Simulation summary

formula	space group	system	method	lattice contribution to the thermal conductivity at 300 K, maximized over direction (Boltzmann equation, r2SCAN functional) [W/m-K]	isotopically pure average lattice thermal conductivity at 300 K (r2SCAN, BTE) [W/m-K]	four-phonon scattering fraction for heat-carrying modes at 300 K from the Boltzmann transport equation with r2SCAN [%]	Λ<sub>50</sub> at 300 K (phonon BTE, r2SCAN) [nm]	κ<sub>L</sub> along a at 300 K (BTE, r2SCAN) [W/m-K]	κ<sub>L</sub> along b at 300 K (r2SCAN, phonon BTE) [W/m-K]
HfBa<sub>6</sub>O<sub>8</sub>	Fm-3m, No. 225	temperature: 300	r²SCAN	1.84	1.84	11.9	6.5	1.84	1.84
ZnBe4Te5	P3m1	temperature: 300	r²SCAN	31.44	31.57	8.8	101.4	31.44	31.44
thallium trichloride	Fddd, No. 70	temperature: 300	r²SCAN	0.88	0.69	23.7	12.4	0.46	0.72
PbMg<sub>2</sub>As<sub>2</sub>	P-3m1, No. 164	temperature: 300	r2SCAN+rVV10	1.31	1.26	19.0	18.6	1.31	1.31